First-principles data

Calculations on the recoil ejection of AlO from the surface of initially clean Al(111) with 1.2 O atoms added per nm² (kick along the outward normal to the group AlO as a whole with ligands that it shared with its neighbours, which has 9 Al-Al and 2 O-Al bonds to the surface and whose Al lies 0.76 Å below the highest atom, 0.83 nm² cell at 0 K) with PBEsol on r2SCAN geometries (remark: the same calculation in r2SCAN missed its lab check on differences between elements' cohesive energies) yield a ΔE for removal of neutral AlO to infinity (all atoms frozen) of 6.67 eV.
With r2SCAN meta-GGA, we obtain for the recoil ejection of SiH from the surface of hydrogen-terminated Si$_{0.5}$Ge$_{0.5}$ (100) in the 2×1 reconstruction with singly capped dimer atoms (kick 50° from the outward normal at a random open azimuth to the group SiH as a whole, which has 3 Si-Ge bonds to the surface and whose Si lies 1.47 Å below the highest atom, 1.22 nm² cell at 0 K) (remark: not checked against measurements) a ΔE for removal of neutral SiH to infinity (all atoms frozen) of 6.52 eV.
Calculations on the recoil ejection of HfCl from the surface of reconstructed m-HfO$_2$(001) (initially bare) with 5.7 per nm² of O→2 Cl substitutions (kick along the outward surface normal applied to HfCl as a unit, 2 Hf-O and 3 Hf-Cl surface bonds, Hf 2.26 Å beneath the topmost atom, 1.06 nm² supercell, T = 0 K) with PBEsol on r2SCAN geometries (remark: not checked against measurements) yield a ΔE for removal of neutral HfCl to infinity (all atoms frozen) of 17.39 eV.
Calculations on the recoil ejection of O from the surface of α-Al$_2$O$_3$(0001) fluorinated with 15.3 bridging F per nm² (θ = 25° from the outward normal, φ random over open azimuths, O with 4 O-Al surface bonds sitting 2.07 Å beneath the highest atom, 1.37 nm² cell, T = 0 K) with HSE06 on r2SCAN geometries (remark: not checked against measurements) yield an unrelaxed binding energy of O (cost of removal as a neutral atom, all atoms fixed) of 9.94 eV.
Calculations on the recoil ejection of O from the surface of bare bixbyite In2O3(111) (kick along the outward normal to the O atom, which has 3 O-In bonds to the surface and is outermost, 1.78 nm² cell at 0 K) with r2SCAN meta-GGA (remark: not checked against measurements; not converged with the k-mesh) yield an unrelaxed binding energy of O (cost of removal as a neutral atom, all atoms fixed) of 5.96 eV.
With PBEsol on r2SCAN geometries, we obtain for the recoil ejection of O from the surface of initially bare cubic TaN(100), then modified (added O: 7.8 per nm²) (outermost O atom with 2 O-Ta bonds to the surface, recoil along the outward surface normal, 0.77 nm² cell, 0 K) (remark: not checked against measurements; may be of another electronic state than r2SCAN's) an unrelaxed binding energy of O (cost of removal as a neutral atom, all atoms fixed) of 9.85 eV.
With HSE06 on r2SCAN geometries, we obtain for the recoil ejection of SiI from the surface of I-modified H-Si(111) (originally one H on each top Si, 2.6 I/nm² in place of H) (SiI with 3 Si-Si bonds to the surface given a translational kick straight out along the normal, its Si starting 2.48 Å under the highest atom, in a 1.15 nm² cell at 0 K) (remark: the same calculation in r2SCAN missed its lab check on differences between elements' cohesive energies) a ΔE for removal of neutral SiI to infinity (all atoms frozen) of 6.44 eV.
Calculations on the recoil ejection of SiH from the surface of (0001)-oriented 4H-SiC surface bearing one H per top Si atom (outward momentum normal to the surface imparted to the entire SiH moiety, attached via 3 Si–C bonds with its Si lying 1.49 Å beneath the topmost atom, 0.98 nm² simulation cell, 0 K) with PBEsol on r2SCAN geometries (remark: not checked against measurements) yield a ΔE for removal of neutral SiH to infinity (all atoms frozen) of 10.71 eV.
With r2SCAN meta-GGA, we obtain for the recoil ejection of H from the surface of AlN(10-10) with every top-layer Al capped by one OH group and every top-layer N capped by one H (H knocked outward at 0° to the surface normal, no atom higher, 1 H-O bond to the substrate, 0.93 nm² supercell at 0 K) (remark: not checked against measurements) an unrelaxed binding energy of H (cost of removal as a neutral atom, all atoms fixed) of 5.51 eV.
Calculations on the recoil ejection of Ru from the surface of Ru(0001), with a full layer of H in fcc hollows (kick along the outward normal to the Ru atom, which has 9 Ru-Ru and 3 Ru-H bonds to the surface and lies 1.04 Å below the highest atom, 1.01 nm² cell at 0 K) with PBEsol on r2SCAN geometries (remark: the same calculation in r2SCAN missed its lab check on differences between elements' cohesive energies) yield an unrelaxed binding energy of Ru (cost of removal as a neutral atom, all atoms fixed) of 9.98 eV.
Calculations on the recoil ejection of H from the surface of α-cristobalite SiO2(101) with 4.9 F per nm², then modified (added HF: 4.9 per nm²) (kick along the outward normal to the H atom and not to its ligands, which has 1 H-F bond to the surface or its ligands and lies 1.16 Å below the highest atom, 1.63 nm² cell at 0 K) with r2SCAN meta-GGA (remark: not checked against measurements) yield an unrelaxed binding energy of H (cost of removal as a neutral atom, all atoms fixed) of 6.39 eV.
With r2SCAN meta-GGA, we obtain for the recoil ejection of MoF from the surface of monolayer of MoS2, then modified (S replaced by F: 2.9 per nm²) (kick along the outward normal to the group MoF as a whole with ligands that it shared with its neighbours, which has 5 Mo-S and 1 F-Mo bonds to the surface and whose Mo lies 1.53 Å below the highest atom, 1.40 nm² cell at 0 K) (remark: not checked against measurements) a ΔE for removal of neutral MoF to infinity (all atoms frozen) of 11.10 eV.
Calculations on the recoil ejection of TiF from the surface of TiN (100) (bare starting surface, added fluorine coverage 11.2 nm⁻²) (outward momentum normal to the surface imparted to the entire TiF moiety, attached via 5 Ti–N bonds with its Ti lying 1.76 Å beneath the topmost atom, 0.71 nm² simulation cell, 0 K) with r2SCAN meta-GGA (remark: not checked against measurements) yield a ΔE for removal of neutral TiF to infinity (all atoms frozen) of 8.33 eV.
With PBEsol on r2SCAN geometries, we obtain for the recoil ejection of MoCl2 from the surface of initially clean Mo(110) with 7.2 Cl atoms added per nm² (kick along the outward normal to the group MoCl2 as a whole with ligands that it shared with its neighbours, which has 10 Mo-Mo and 4 Cl-Mo bonds to the surface and whose Mo lies 1.90 Å below the highest atom, 0.84 nm² cell at 0 K) (remark: the same calculation in r2SCAN missed its lab check on differences between elements' cohesive energies) a ΔE for removal of neutral MoCl$_2$ to infinity (all atoms frozen) of 11.77 eV.
Calculations on the recoil ejection of O from the surface of bare bixbyite Y2O3(111) (kick along the outward normal to the O atom, which has 4 O-Y bonds to the surface and lies 1.36 Å below the highest atom, 1.94 nm² cell at 0 K) with HSE06 on r2SCAN geometries (remark: not checked against measurements) yield an unrelaxed binding energy of O (cost of removal as a neutral atom, all atoms fixed) of 9.12 eV.
With RPBE on r2SCAN geometries, we obtain for the recoil ejection of Br from the surface of initially clean asymmetric-dimer Ge(100)-p(2×2) with HBr added to a coverage of 4.7 × 10¹⁴ cm⁻² (Br knocked outward at 0° to the surface normal, no atom higher, 1 Br-Ge bond to the substrate, 1.28 nm² supercell at 0 K) (remark: the same calculation in r2SCAN missed its lab check on differences between elements' cohesive energies) an unrelaxed binding energy of Br (cost of removal as a neutral atom, all atoms fixed) of 2.93 eV.
With r2SCAN meta-GGA, we obtain for the recoil ejection of O from the surface of amorphous Si$_2$N$_2$O surface with 1.7 nm⁻² NH$_2$, 3.4 nm⁻² OH and 3.4 nm⁻² NH (momentum imparted along the outward normal to O lying 2.79 Å below the uppermost atom and held to the surface by 2 O-Si bonds, 1.18 nm² surface cell at 0 K) (remark: not checked against measurements; a learned potential made the glass) an unrelaxed binding energy of O (cost of removal as a neutral atom, all atoms fixed) of 9.54 eV.
Calculations on the recoil ejection of F from the surface of initially clean W(110) with 28.3 F atoms added per nm² (F knocked outward at 0° to the surface normal, no atom higher, 1 F-W bond to the substrate, 0.85 nm² supercell at 0 K) with RPBE on r2SCAN geometries (remark: the same calculation in r2SCAN missed its lab check on differences between elements' cohesive energies) yield an unrelaxed binding energy of F (cost of removal as a neutral atom, all atoms fixed) of 6.19 eV.
With HSE06 on r2SCAN geometries, we obtain for the recoil ejection of O from the surface of rearranged form of fluorinated wurtzite ZnO(10-10), with F (momentum imparted along the outward normal to O lying 1.75 Å below the uppermost atom and held to the surface by 4 O-Zn bonds, 1.34 nm² surface cell at 0 K) (remark: not checked against measurements) an unrelaxed binding energy of O (cost of removal as a neutral atom, all atoms fixed) of 6.73 eV.
Calculations on the recoil ejection of Ga(OH) from the surface of mixed OH/H$_2$O-terminated GaN(0001), 3:1 OH:H$_2$O over the top Ga atoms (outward momentum normal to the surface imparted to the entire Ga(OH) moiety, attached via 3 Ga–N bonds with its Ga lying 2.34 Å beneath the topmost atom, 1.05 nm² simulation cell, 0 K) with r2SCAN+rVV10 on r2SCAN geometries (remark: not checked against measurements) yield a ΔE for removal of neutral Ga(OH) to infinity (all atoms frozen) of 7.64 eV.
Calculations on the recoil ejection of NH from the surface of initially bare β-Si3N4(10-10), then modified (added HF: 0.8 per nm²) (outward momentum normal to the surface imparted to the entire NH moiety, attached via 2 N–Si bonds with its N lying 2.06 Å beneath the topmost atom, 1.32 nm² simulation cell, 0 K) with r2SCAN meta-GGA (remark: not checked against measurements) yield a ΔE for removal of neutral NH to infinity (all atoms frozen) of 7.03 eV.
With r2SCAN+rVV10 on r2SCAN geometries, we obtain for the recoil ejection of F from the surface of rearranged form of fluorinated β-Ga2O3(010), with terminal F and bridging F (25° off-normal (outward) kick at a random open azimuth on the outermost F atom, surface bond count 1 (F-Ga), 1.37 nm² surface cell at 0 K) (remark: not checked against measurements) an unrelaxed binding energy of F (cost of removal as a neutral atom, all atoms fixed) of 5.21 eV.
With PBEsol on r2SCAN geometries, we obtain for the recoil ejection of Co from the surface of bare Co(0001) slab (velocity given to the outermost Co at 25° to the outward normal, random open azimuth, bonded to the surface through 9 Co–Co bonds, 0.63 nm² cell, T = 0 K) (remark: the same calculation in r2SCAN missed its lab check on differences between elements' cohesive energies) an unrelaxed binding energy of Co (cost of removal as a neutral atom, all atoms fixed) of 7.31 eV.